Calculated properties

Compound, Case, Theory, Remark, Result
Cu self-diffusion along the Σ5 (310)[001] symmetric tilt grain boundary in fcc Cu, -, DFT-r2SCAN, this method missed its lab check, Em(V_Cu) along [001] 0.47 eV; Em(V_Cu) along [1-30] 0.58 eV; self-interstitial migration barrier along [001] (Cu) 0.31 eV; self-interstitial migration barrier along [1-30] (Cu) 0.68 eV
Cu self-diffusion along the coincidence interface of Cu(111) with O-terminated α-quartz SiO2(0001), "coincidence-site match of 4:1 surface cells, θ = 0°, SiO2 strain 2.8%, 2.8%", RPBE, the same calculation in r2SCAN missed its lab check; an idealized interface, Em(V_Cu) along [-101] 0.60 eV; Em(V_Cu) along [1-21] 0.60 eV